Calculated properties

| Formula | Symmetry | System | Theory | Calculated band gap [eV] |
|---|---|---|---|---|
| MgHg2Be2Te5 | I-4m2 | - | DFT (PBEsol) | 0.79 |
| Bi12HfO20 | I23 | +3.6% biaxial strain in the (001) plane | HSE06 hybrid DFT | 3.41 |
| TiPtTe4 | P2/m | - | r2SCAN+rVV10 | 0.00 |
| F | Cmce | - | HSE06+D3 | 6.55 |
| ordered Zn0.875Hg0.125Se0.875Te0.125 | P3m1 | uniaxial strain ε = +1% along [0001] | PBE0 | 1.68 |
| Sr6SbP5 | P31m | constrained to the Ca6SbP5 lattice | HSE06 hybrid DFT | 1.00 |
| LaTlS2 | R-3m | - | LDA (VWN) | 1.81 |
| PdNi2B | Cmcm | (001) in-plane biaxial strain of -1% | DFT (PBEsol) | 0.00 |
| GeSb6S10 | R-3m | +3% biaxial strain in the (0001) plane, other dimensions held | HSE06 hybrid DFT | 0.74 |
| ErTi3N4 | P6_3/mmc | - | HSE06 hybrid DFT | 0.00 |
| ordered Sn0.2Ge0.8Se0.8Te0.2 | R3m | - | HSE06 hybrid DFT | 0.43 |
| AgInOS | P2_1/c | - | HSE03 | 0.94 |